Calculated properties

r2SCAN+rVV10 run on PbTiO4 (space group #13) finished: ρ = 7.52 g/cc, E_hull (compound itself excluded from the hull) = 3 meV per atom, cohesive energy of the solid = 5.44 eV/atom
r2SCAN run on Mn2CoGe2 (space group P-6m2) finished: ρ = 7.13 g/cc, electronic DOS g(E_F) = 0.413 per eV per atom
r2SCAN run on NdNiPbSn (space group #63) finished: ρ = 9.24 g/cc, E_hull (compound itself excluded from the hull) = 45 meV per atom, electronic DOS g(E_F) = 0.48 per eV per atom
r2SCAN run on BaRh2B2H (space group #107) finished: ρ = 7.01 g/cc, E_hull (compound itself excluded from the hull) = -3 meV per atom, cohesive energy of the solid = 5.17 eV/atom, electronic DOS g(E_F) = 0.37 per eV per atom
r2SCAN run on CsCaZrF7 (space group #63) finished: ρ = 3.89 g/cc, E_hull (compound itself excluded from the hull) = -4 meV per atom, cohesive energy of the solid = 5.43 eV/atom
r2SCAN run on CaGeSi3O9 (space group P-6c2) finished: ρ = 3.35 g/cc, E_hull (compound itself excluded from the hull) = 53 meV per atom, cohesive energy of the solid = 6.06 eV/atom
r2SCAN run on YZrNi2 (space group #59) finished: ρ = 6.76 g/cc, E_hull (compound itself excluded from the hull) = 28 meV per atom, cohesive energy of the solid = 5.17 eV/atom, electronic DOS g(E_F) = 0.72 per eV per atom
r2SCAN run on C15 HfW2 (space group #227) finished: ρ = 16.61 g/cc, E_hull (compound itself excluded from the hull) = -166 meV per atom, cohesive energy of the solid = 7.60 eV/atom, electronic DOS g(E_F) = 0.36 per eV per atom [experimental value: density 16.8 g/cm³ (approximate)]
r2SCAN run on K12VO4(PO4)3 (space group #6), no spin finished: ρ = 2.64 g/cc, cohesive energy of the solid = 4.59 eV/atom
r2SCAN+rVV10 run on Ag2Cd3 (space group #164) finished: ρ = 9.57 g/cc, cohesive energy of the solid = 2.06 eV/atom, electronic DOS g(E_F) = 0.30 per eV per atom
r2SCAN run on LaNi2Ge2 (space group #139) finished: ρ = 7.70 g/cc, E_hull (compound itself excluded from the hull) = -26 meV per atom, cohesive energy of the solid = 4.90 eV/atom, electronic DOS g(E_F) = 0.79 per eV per atom
r2SCAN run on Fe2SbTe3 (space group #6) finished: ρ = 7.99 g/cc, E_hull (compound itself excluded from the hull) = 96 meV per atom, cohesive energy of the solid = 3.14 eV/atom, electronic DOS g(E_F) = 0.10 per eV per atom
r2SCAN run on hcp Hf (space group P63/mmc) finished: ρ = 13.26 g/cc, E_hull (compound itself excluded from the hull) = 0 meV per atom, cohesive energy of the solid = 6.36 eV/atom, electronic DOS g(E_F) = 0.62 per eV per atom [experimental value: density 13.31 g/cm³ (hexagonal, 298 K), cohesive energy 619 kJ/mol (atomisation enthalpy)]
r2SCAN+rVV10 run on Zn3ScAlO6 (space group #160) finished: ρ = 4.96 g/cc, E_hull (compound itself excluded from the hull) = 38 meV per atom, cohesive energy of the solid = 5.28 eV/atom
r2SCAN+rVV10 run on beryllium imide (BeNH) (space group #129) finished: ρ = 1.88 g/cc, cohesive energy of the solid = 4.57 eV/atom
r2SCAN+rVV10 run on Ba3PdO (space group #62) finished: ρ = 6.05 g/cc, cohesive energy of the solid = 4.15 eV/atom, electronic DOS g(E_F) = 0.534 per eV per atom
r2SCAN run on NpNi5 (space group #191) finished: ρ = 11.07 g/cc, E_hull (compound itself excluded from the hull) = -21 meV per atom, cohesive energy of the solid = 4.82 eV/atom, electronic DOS g(E_F) = 0.86 per eV per atom
vdW-DF3-opt2 run on lead metagermanate (PbGeO3) (space group #148) finished: ρ = 7.07 g/cc, E_hull (compound itself excluded from the hull) = -7 meV per atom [experimental value: PbGeO3 (phase not stated): density 6.54 g/cm³ (single crystal)]
r2SCAN+rVV10 run on LaAuC (space group C2/m) finished: ρ = 8.83 g/cc, cohesive energy of the solid = 5.72 eV/atom, electronic DOS g(E_F) = 0.39 per eV per atom
r2SCAN run on RaSrO2 (space group #166) finished: ρ = 7.11 g/cc, E_hull (compound itself excluded from the hull) = 49 meV per atom, cohesive energy of the solid = 4.94 eV/atom
r2SCAN run on Hg3TeO6 (space group Ia-3) finished: ρ = 8.76 g/cc, E_hull (compound itself excluded from the hull) = -34 meV per atom, cohesive energy of the solid = 2.78 eV/atom
r2SCAN run on K5Na(IO3)6 (space group #1) finished: ρ = 4.02 g/cc, E_hull (compound itself excluded from the hull) = 9 meV per atom, cohesive energy of the solid = 3.12 eV/atom
PBEsol run on LaGeSi (space group #109) finished: ρ = 6.00 g/cc, electronic DOS g(E_F) = 0.53 per eV per atom
r2SCAN run on Hf8N9 (space group #166) finished: ρ = 12.71 g/cc, E_hull (compound itself excluded from the hull) = 164 meV per atom, cohesive energy of the solid = 7.27 eV/atom, electronic DOS g(E_F) = 0.11 per eV per atom